- InGaZnO4 (amorphous, low density, 5.53 g/cm³), Zn atom (bonded to 5 O; 3.64 Å from the defect) at an O vacancy holding one H (charge +1; as H on metal; the missing O was bonded to 2 In and 1 Zn; nearest metals In at 2.1 Å, In at 2.1 Å, Zn at 2.7 Å, Zn at 3.6 Å and Zn at 3.6 Å): HSE06 on r²SCAN geometries (remark: such values missed their lab check; a learned potential made the glass) quadrupole coupling C_Q of ⁶⁷Zn -14.7 MHz